Simulation summary

* Mo₂V₂C₃ [C2/m, monoclinic], Hf as a dilute alloying solute: r2SCAN heat of solution of Hf -1.34 eV, heat of solution of Hf at saturation 0.63 eV, change of volume by one atom of Hf 3.3 Å³
* Ta₃TiC₄ [Pm-3m, cubic], Hf as a dilute alloying solute: r2SCAN heat of solution of Hf -2.20 eV, heat of solution of Hf at saturation 0.12 eV, change of volume by one atom of Hf 4.0 Å³
* Zr₃N₂ [R-3c, rhombohedral], Hf as a dilute alloying solute: r2SCAN heat of solution of Hf -0.19 eV, heat of solution of Hf at saturation 0.12 eV, change of volume by one atom of Hf -1.0 Å³